Simulation summary

| Compound | Method | Surface energy [J m⁻²] |
|---|---|---|
| (110) L12 PtAu3 surface | r2SCAN | 1.21 |